First-principles data

According to ωB97X-D3(BJ), the reactant complex of the gas-phase protolysis MoCp2Cl2 + N2H4 → Mo(NH2NH)CpCl2 + CpH (S = 0) has a distance between the Mo and C atoms whose bond is broken in the reaction of 2.25 Å, a Mayer bond order (MBO) of the Mo–C bond cleaved during the reaction of 2.58, a distance between the H and N atoms whose bond is broken in the reaction of 1.02 Å, a Mayer bond order (MBO) of the H–N bond cleaved during the reaction of 0.96, a molybdenum–nitrogen distance for the bond that the reaction forms of 4.11 Å and a Mo-N Mayer bond order (bond formed by the reaction) of 0.00.
At the ωB97X-D3(BJ) level, the transition state of the gas-phase protolysis MoH2(EtCp)2 + N2H4 → MoH2(NH2NH)(EtCp) + EtCpH (singlet path; EtCpH: 1-ethylcyclopentadiene) shows a breaking Mo–C bond length of 2.82 Å, a Mo-C Mayer bond order (breaking bond) of 0.39, a breaking H–N bond length of 1.37 Å, a H-N Mayer bond order (breaking bond) of 0.33, a bond-forming Mo···N distance of 2.06 Å and a Mo–N Mayer bond order (forming bond) of 1.12.
According to ωB97X-D3(BJ), the reactant complex of the gas-phase protolysis MoCp2Cl2 + HI → MoCpCl2I + CpH (singlet) has a distance between the Mo and C atoms whose bond is broken in the reaction of 2.25 Å, a Mayer bond order (MBO) of the Mo–C bond cleaved during the reaction of 2.57, a distance between the H and I atoms whose bond is broken in the reaction of 1.66 Å, a Mayer bond order (MBO) of the H–I bond cleaved during the reaction of 0.84, a molybdenum–iodine distance for the bond that the reaction forms of 4.54 Å and a Mo-I Mayer bond order (bond formed by the reaction) of 0.02.
At the ωB97X-D3(BJ) level, the gas-phase ligand-exchange reaction MoCl₅ + In(CH₃)₃ → Mo(CH₃)Cl₄ + In(CH₃)₂Cl shows a r_Mo–C (new bond in product 1) of 2.09 Å, a Mayer bond index for the Mo-C bond formed in the first product of 1.12, a partial atomic charge (Hirshfeld) on Mo in product 1 of 0.66 e, a length of the newly formed In–Cl bond in the second product of 2.36 Å, a Mayer bond order of the new In-Cl bond in the second product of 0.92 and a Hirshfeld atomic charge of In in the second reaction product of 0.62 e.